DFT results

Compound	Symmetry	Theory	Remark	E_form [eV per atom]
TaNb2CN2	Immm	DFT-LDA	-	-1.16
Ag2NiSn	P4/nmm	SevenNet-0 (machine-learned potential)	doubtful: it relaxed to a cell whose proportions differ from the given one's by over 8%	-0.05